{"formula": "Sr2CuH6", "sg": "I4/mmm", "xc": "r²SCAN", "bare plasma frequency ωpl [eV]": 3.60, "rms band velocity at the Fermi level [×10⁵ m/s]": 6.74, "resistivity–mean free path product (ρλ) [×10⁻¹⁶ Ω m²]": 27.1, "smallest principal plasma frequency [eV]": 1.86, "ħω_p (max) [eV]": 4.21, "ρλ along the most favorable axis [×10⁻¹⁶ Ω m²]": 20.7}
{"formula": "Au4SnSb", "sg": "F-43m", "xc": "r²SCAN", "wavelength at the reflectance minimum [nm]": 620, "dip reflectance [%]": 49}
{"formula": "LiCuMgS2", "sg": "Pccm, no. 49", "xc": "r²SCAN", "E_form [eV/atom]": -1.10}
{"formula": "monoclinic double perovskite Sr2ScNbO6", "xc": "r²SCAN", "Pugh's ratio B/G": 1.82, "longitudinal sound velocity vL [km/s]": 7.36, "speed of sound (transverse waves) [km/s]": 4.14, "Debye sound velocity vD [km/s]": 4.61, "Debye temp. [K]": 582, "minimum lattice thermal conductivity κ_min [W/(m·K)]": 1.6}
{"formula": "Rb2CuFe(CN)6", "sg": "I4/mmm, no. 139", "xc": "r²SCAN", "VB effective density of states at 300 K [cm^-3]": 7.2e+20, "valence-band separation Ev1 − Ev2 within the VBM spin channel [eV]": 0.00, "separation of the valence-band edges of the two spin channels [eV]": 0.02}
{"formula": "BaRu(AsO4)2", "sg": "P-3, no. 147", "xc": "r²SCAN", "E_form [eV/atom]": -1.68}
{"formula": "KNa4CuO2Se", "sg": "P4/mmm, no. 123", "xc": "r²SCAN", "me* in the ab plane [m0]": 1.1, "electron effective mass along c [m0]": 0.49}
{"formula": "beta-NaTiP2O7", "xc": "r²SCAN+U", "hole mass 7° off the c-axis [m0]": 10, "hole eff. mass (b direction) [m0]": 16, "hole effective mass at 7 degrees from the direction perpendicular to the bc plane [m0]": 29}
{"formula": "Sc3As", "sg": "I-4, no. 82", "xc": "r²SCAN", "net magnetization [μB/atom]": 0.00}
{"formula": "Zr2TiNiPd3As4", "sg": "Pm, no. 6", "xc": "r²SCAN", "E_form [eV/atom]": -0.84}
{"formula": "Ta4GaC2S", "sg": "P-6m2", "xc": "r²SCAN", "avg. Bader vol. (Ta) [Å³]": 12.9, "avg. Bader vol. (Ga) [Å³]": 19.3, "avg. Bader vol. (C) [Å³]": 11.2, "avg. Bader vol. (S) [Å³]": 17.8}
{"formula": "Sc6InAl", "sg": "P4/mmm, no. 123", "xc": "r²SCAN", "small-sphere absorption in water over the 400–700 nm range [μm²/μm³]": 24, "small-sphere absorption in water over the 700–1350 nm range [μm²/μm³]": 5.1}
{"formula": "Ni3RhPt3", "sg": "R-3, no. 148", "xc": "r²SCAN", "E_form [eV/atom]": -0.06}
{"formula": "MgTaV2O6", "sg": "P1, no. 1", "xc": "r²SCAN+U", "theoretical minimum direct energy gap [eV]": 0.63, "theoretical SOC-corrected band gap [eV]": 0.57}
{"formula": "BSe2", "sg": "P2_1/c, no. 14", "xc": "r²SCAN+rVV10", "electron effective mass [m0]": 2.30}
{"formula": "LaCeBr6", "sg": "P-6, no. 174", "xc": "r²SCAN+U", "local magnetic moment on Ce [μ_B]": 1.00}
{"formula": "Au3O2(CO3)2", "sg": "P21/c", "xc": "r²SCAN", "compression modulus [GPa]": 54}
{"formula": "WPt", "sg": "Pmma, no. 51", "xc": "r²SCAN", "compression modulus [GPa]": 322}
{"formula": "Mg6Rh2Pd", "sg": "P-3m1, no. 164", "xc": "r²SCAN", "reflectivity (450 nm) [%]": 50, "reflectivity (550 nm) [%]": 49, "reflectivity (633 nm) [%]": 60, "reflectivity (650 nm) [%]": 62}
{"formula": "Li4PbMnO6", "sg": "C2, no. 5", "xc": "r²SCAN+U shifted to the HSE06 gap", "absorption threshold for vertical transitions at α = 1 μm⁻¹ [eV]": 4.20, "theoretical absorption onset relative to the band gap [eV]": 0.29, "absorption threshold for vertical transitions at α = 10 μm⁻¹ [eV]": 4.34, "α at 589 nm (direct transitions only) [per μm]": 0.00, "ideal solar cell efficiency for a 0.5 μm thick absorber with direct absorption only [%]": 0.0}
{"formula": "La2IrPdSi4", "sg": "Amm2", "xc": "r²SCAN", "elastic constant C44 [GPa]": 67.7, "elastic constant C55 [GPa]": 64.9, "elastic constant C66 [GPa]": 47.0}
{"formula": "RhAuBi2", "sg": "P-3m1", "xc": "r²SCAN", "Im ε_inter at ħω = 3 eV": 13, "Im ε_inter at ħω = 5 eV": 6.4}
{"formula": "Hf4TiIn3", "sg": "P4/mmm, no. 123", "xc": "r²SCAN", "avg. Bader vol. (Hf) [Å³]": 20.2, "avg. Bader vol. (Ti) [Å³]": 14.4, "avg. Bader vol. (In) [Å³]": 24.4}
{"formula": "Sc2Fe2Ge2C", "sg": "C2/m, no. 12", "xc": "r²SCAN", "number of electrons in occupied 4p states per Ge atom": 3.2, "centre of gravity of the occupied Ge 4p states with respect to the Fermi energy [eV]": -3.37, "number of electrons in occupied 2p states per C atom": 3.5, "centre of gravity of the occupied C 2p states with respect to the Fermi energy [eV]": -3.68}